r2SCAN+D3(BJ)-ATM run on Zn2Ti3O8 (space group No. 12), Sb dopant on a Zn site, 1 out of 4 finished: M_tot per cell = 1 Bohr magnetons, largest atomic spin magnetic moment = 0.349 Bohr magnetons